crystal, system, theory, remark, result
β-Si3N4(0001) surface terminated with 6.0 NH2 and 6.0 NH per nm², "band of the antisymmetric C-H stretch of CH3 bonded to N (the lower in wavenumber of 2 such; 2 modes per cell) at the reacting site after the step N-Hf(NH2)(NMe2)2* + NH3 → N-Hf(NH2)2(NMe2)* + HNMe2 (earlier: Hf(NMe2)4 binds at N-H and loses NMe2 as HNMe2, then NH3 replaces the grafted group's NMe2 with NH2, releasing HNMe2), simulation cell of 1.5 nm²", rev-vdW-DF2, not checked against measurements; the product may have lower forms, surface-normal component of the infrared intensity per cell 110 km/mol
bare (0001)-oriented cobalt surface, "adsorbed product of the step NH3 → NH2* + H* (NH3 dissociates at a bond to H), coverage 1.19 × 10¹⁴ cm⁻²", r²SCAN on r²SCAN+rVV10 geometries, the product may have lower forms, Φ_(surface+adsorbate) 4.50 eV
"reconstructed clean m-HfO2(001) surface, subsequently with O exchanged for 2 Br (2.8 per nm²)", "recoil ejection of HfBr2 from the surface, whole-group outward normal kick of HfBr2 (shared ligands counted), surface bonds 3 Hf-O + 2 Br-Hf, Hf depth 2.47 Å below the highest atom, 1.06 nm² cell at 0 K", RPBE on r²SCAN geometries, not checked against measurements, "unrelaxed binding energy of HfBr2 (cost of removal as a neutral unit, all atoms fixed) 12.54 eV"
one excess Ti atom in hydrogenated a-SiCN at 39 at.% H, Fermi level at the middle of the band gap, DD-PBE0 on r²SCAN geometries, not checked against measurements; the glass is a bond-switching model; no lower charge was tried, preferred charge state 1 e